DFT results

r²SCAN-D4//PBE0-D3(BJ) run on gaseous WF finished: energy of the quartet relative to the sextet = 56.4 kJ/mol
r²SCAN-D4//PBE0-D3(BJ) run on gaseous Mn(dmae)2, dmae: 2-dimethylaminoethoxo finished: energy of the quartet relative to the sextet = 39.4 kJ/mol